{"compound": "α-cristobalite SiO2(101) with 4.9 Q³ silanols/nm²", "system": "C atom (in C7H13HfN2; bonded to 3 H and N; one of 2 alike) of the adsorbed product of the step O-Hf(C5H5)(NMe2)2* + NH3 → O-Hf(C5H5)(NH2)(NMe2)* + HNMe2 (earlier: HfCp(NMe2)3 binds at O-H and loses NMe2 as HNMe2), adsorbed at a surface density of 0.61 × 10¹⁴ per cm²", "method": "PBEsol ΔSCF on r2SCAN+rVV10 geometries", "remark": "not checked against measurements; the product may have lower forms", "core-level C 1s binding-energy shift (relative to C bonded to 3 H and N in gaseous HfCp(NMe2)3) [eV]": 0.43}